[MACE-MPA-0 (machine-learned potential)] BaCaAl4Ga4 (#65): bulk modulus = 49 GPa